r2SCAN+rVV10 predicts that a free-standing (101) slab of tetragonal (P42/nmc) ZrO$_{2}$ with 5 cation layers (HCl adsorbed on both surfaces at 3 per 45 Å² each, indexed to lattice parameters 3.6, 3.6 and 5.2 Å) (remark: not checked against measurements) has an interlayer spacing between cation layers 1 and 2 (numbered from the surface, averaged over both faces) of 3.056 Å and an interlayer spacing between cation layers 2 and 3 (numbered from the surface, averaged over both faces) of 3.002 Å. r2SCAN+rVV10 predicts that an unsupported (010) nanosheet comprising 5 cationic layers of orthorhombic Pbcn-Hf$_{0.5}$Zr$_{0.5}$O$_{2}$ (indices based on a 4.9 × 5.7 × 5.2 Å unit cell, layered Hf/Zr ordering, bare surfaces) (remark: not checked against measurements; the k-mesh can miss a band edge) has an electron affinity χ referenced to the bulk CBM on the side with the higher vacuum level of 2.77 eV and an EA (bulk band edge, lower-vacuum-level surface) of 2.55 eV. DFT (r2SCAN) gives interstitial Ni ($\mathrm{Ni_{i}}$) diffusion in beta-Ga$_{2}$O$_{3}$ (path: the lowest for long-range travel along one line, charge +2) (remark: a rival form or path lies close; not checked against measurements) a volume of migration, defined as +∂E$_{m}$/∂p of -4.0 Å³. DFT (r2SCAN) predicts that an O atom (bonded to 2 In and 2 Zn at 2.06 to 2.17 Å) in non-crystalline In–Ga–Zn oxide with [In]:[Ga]:[Zn] = 3:1:1 (defect-free, melt-quenched sample 4) (remark: such values missed their lab check; a learned potential made the glass) has a ¹⁷O quadrupolar coupling constant C_Q of 3.40 MHz and an asymmetry parameter η of the electric field gradient tensor of 0.64.